compound	system	method	remark	result
second transition state in the aqueous cleavage of the Si-O bond of Si(CH3)2F-OSiH3 (a cluster model of a low-k organosilicate) by water (helped by H3PO4)	3 further explicit waters, etchant at 1 mol/L, associative path; at this point: Si-O breaks and 2 H transfers	B3LYP-D4/C-PCM	-	interatomic distance r(Si-O) for the bond to the departing group 1.943 Å; modulus of the imaginary frequency ω_i 687 cm-1
aqueous Si(OSiH3)2(O⁻)-OSiH3	before the bond indicated by the dash is attacked	B3LYP-D4/C-PCM	continuum solvation is poor at so high a charge	interatomic distance r(Si-O) for the bond to the departing group 1.660 Å
second transition structure along the aqueous reaction pathway for F⁻-mediated Si–O scission in SiO₂ modeled as a Si(OSiH₃)(OH)₂-OSiH₃ cluster	4 further explicit waters, etchant at 1 mol/L, associative path; at this point: Si-O breaks	B3LYP-D4/C-PCM	-	interatomic distance r(Si-O) for the bond to the departing group 2.394 Å; modulus of the imaginary frequency ω_i 148 cm-1
the intermediate in the aqueous cleavage of the Si-O bond of SiF3-OSiH3 (a cluster model of SiO2) by OH⁻	no further explicit waters, etchant at 1 mol/L, associative path; at this point: adduct	B3LYP-D4/C-PCM	-	interatomic distance r(Si-O) for the bond to the departing group 1.664 Å
transition state in the aqueous cleavage of the Si-O bond of Si(CH=CH2)(CH3)2-OSiH3 (a cluster model of a silylated oxide or low-k film) by H3PO4	3 further explicit waters, etchant at 1 mol/L, direct path with no adduct; at this point: Si-O forms, Si-O breaks and 3 H transfers	B3LYP-D4/C-PCM	-	interatomic distance r(Si-O) for the bond to the departing group 1.878 Å; modulus of the imaginary frequency ω_i 505 cm-1; forming Si–O bond distance 2.134 Å; ∠(incoming group···central atom–leaving group) 178 °
transition state of the gas-phase ligand exchange Pt(acac)2 + SiCl4 → Pt(acac)Cl + SiCl3OC(CH3)(CHC(CH3)(O))	singlet path, step 1 of 2; acac: acetylacetonate	ωB97X-D3(BJ)	-	Si–O separation for the bond created by the reaction 1.86 Å; Mayer bond order of the Si–O bond formed in the reaction 0.66
the second transition state in the aqueous cleavage of the Si-O bond of SiF3-OTi(OH)3 (a cluster model of a silicate of Ti) by F⁻	3 further explicit waters, etchant at 1 mol/L, associative path; at this point: Si-O forms	B3LYP-D4/C-PCM	-	interatomic distance r(Si-O) for the bond to the departing group 1.662 Å; modulus of the imaginary frequency ω_i 88 cm-1; forming Si–O bond distance 2.810 Å; ∠(incoming group···central atom–leaving group) 78 °
initial intermediate in aqueous-phase Si–O bond breaking by HF₂⁻ in the SiF₃–OSi(OH)₃ cluster model of SiO₂	1 further explicit water, etchant at 1 mol/L, associative path; at this point: adduct	B3LYP-D4/C-PCM	-	interatomic distance r(Si-O) for the bond to the departing group 1.646 Å